Calculated properties

Sn5Ge6C [Cm] by r2SCAN meta-GGA → DOS near EF (about ±0.4 eV) 0.109 states/eV per atom